DFT results

Crystal, Space group, Method, Result
Bi₂PdSr₂, C2/m, r²SCAN+rVV10, reflectance (450 nm) 38 %; reflectance (550 nm) 40 %; reflectance (633 nm) 35 %; reflectance (650 nm) 35 %
PbRaTeO₆, P312, r2SCAN, formation energy -1.62 eV/atom
NbInSeS, P3m1, r2SCAN, bulk modulus 50 GPa
RuMnP, Pnma, r2SCAN, calculated band gap 0.00 eV
In₄Bi₂S₉, P3̄c1, r²SCAN shifted to the HSE06 gap, calculated onset above band gap 0.31 eV; onset of direct absorption at 10 per μm 2.66 eV; direct absorption at 589 nm 0.00 per μm; efficiency of an ideal solar cell 0.5 μm thick by direct absorption 14.7 %
SrAsO₃, Cm, r2SCAN, volume 16.4 Å³/atom
Mn₅C₂, C2/c, r2SCAN, elastic constant (C46) -14.6 GPa
HfIn₂F₆, P3̄m1, r2SCAN, electron mass (in the ab plane) 0.52 m_e; electron mass (along c) 1.5 m_e